DFT results

Formula	Space group	Functional	Result
Na2MgGeO4	Pc	GIPAW in r2SCAN-L, on the structure from r2SCAN	²⁵Mg chemical shift 41.1 ppm
BaLa2PtO5	P4/mbm	DFT (r2SCAN)	lattice thermal conductivity along the a axis at 300 K from the Boltzmann transport equation with r2SCAN 2.46 W/mK; b-axis lattice thermal conductivity at 300 K from the Boltzmann transport equation with r2SCAN 2.46 W/mK; κL along c at 300 K (r2SCAN-BTE) 2.76 W/mK; phonon mean free path at 50% cumulative lattice thermal conductivity at 300 K (BTE, r2SCAN) 7.1 nm; κL (avg., isotopically pure, 300 K, r2SCAN-BTE) 2.57 W/mK; four-phonon contribution to the total scattering rate of heat-carrying phonons at 300 K (BTE, r2SCAN) 12.2 %
K2Zn3SnP4	C222	r2SCAN+rVV10	shear elastic modulus 18 GPa; Young's modulus 46 GPa
Ca2Pd6As3 (10-10) surface	P-62m	DFT (r2SCAN)	surface energy 0.92 J/m^2